DFT results

reaction (EtCp)* → cyclo[C(CHCH3)CHCHCHCH]* + H* on Al/Co-terminated CoAl(110); rev-vdW-DF2; stretched C-H bond length in the TS geometry (bond breaking) 1.46 Å; ν$_{imag}$ of the transition state (magnitude, slab frozen) 680 cm^-1; transition-state net Bader charge of the adsorbate -0.86 e; zero-point vibrational energy correction to the forward reaction barrier -0.17 eV
CH$_{3}$CHCHC* dissociation to CH$_{2}$CHCHC* + H* at the (111) surface of nickel; rev-vdW-DF2; stretched C-H bond length in the TS geometry (bond breaking) 1.34 Å; ν$_{imag}$ of the transition state (magnitude, slab frozen) 464 cm^-1; transition-state net Bader charge of the adsorbate -0.52 e; zero-point vibrational energy correction to the forward reaction barrier -0.12 eV
CH$_{3}$OH* dissociation to CH$_{2}$OH* + H* at the (111) surface of rhodium; rev-vdW-DF2; stretched C-H bond length in the TS geometry (bond breaking) 1.47 Å; ν$_{imag}$ of the transition state (magnitude, slab frozen) 918 cm^-1; transition-state net Bader charge of the adsorbate 0.02 e; zero-point vibrational energy correction to the forward reaction barrier -0.17 eV
hydrogen atom transfer from adsorbed 1,3-cyclohexadiene to the Mo(321) surface to leave the adsorbed CH$_{2}$CHCHCHCHCH ring, chd: 1,3-cyclohexadiene; rev-vdW-DF2; stretched C-H bond length in the TS geometry (bond breaking) 1.49 Å; ν$_{imag}$ of the transition state (magnitude, slab frozen) 930 cm^-1; transition-state net Bader charge of the adsorbate -1.04 e; zero-point vibrational energy correction to the forward reaction barrier -0.18 eV